Compound  Space group  System  Method  Remark  Result
a free-standing (001) film of 6 cation layers cut from antipolar orthorhombic (Pbca) HfO2  -  indexed on a 10.0 × 5.2 × 5.0 Å cell, bare, doped with 2 N for O and 1 O vacancy per 52 Å² cell, dopants in the second cation layer  one-shot HSE06 on r2SCAN+rVV10 orbitals and geometries  not checked against measurements; includes a move of the O vacancy to the surface; the k-mesh can miss a band edge  ionisation energy I for the face near the dopant sites 7.72 eV; IP (far surface) 7.84 eV; electron affinity (EA) at the face closest to the dopants 2.74 eV; electron affinity χ on the far side of the film 2.86 eV; calculated VBM–CBM gap (counting any surface states) 4.98 eV
wurtzite GaN  P63mc  Ca on Ga's site next to interstitial H, charge +1, spin 1/2, about C1 symmetry  DFT-HSE06  -  summed spin population Σρ(Ca) 0.04 electrons; summed spin population Σρ(Ga) -0.02 electrons; summed spin population Σρ(H) 0.00 electrons; summed spin population Σρ(N) 0.98 electrons
the reaction Mo(C6H6)2(g) + 15 O2(g) → Mo(s) + 12 CO2(g) + 6 H2O(g)  -  -  rev-vdW-DF2  this method missed its lab check, putting depositions too far uphill  electronic contribution to the reaction energy -63.16 eV; ΔG at 200 °C with each gas at 1 bar -63.91 eV; ΔG at 300 °C with each gas at 1 bar -64.16 eV; ΔG at 400 °C with each gas at 1 bar -64.43 eV
hafnium silicate  No. 141  substitutional antimony on the hafnium site, total spin moment of 1 μB in the -4 charge state and 0 μB in the -5 charge state  DFT-r2SCAN  one charge is never the lowest (negative U); it has rearranged away from the named sites; an unsure charge correction; this method missed its lab check  E(5-/4-) - E_VBM 5.64 eV; E_CBM - E(5-/4-) 0.36 eV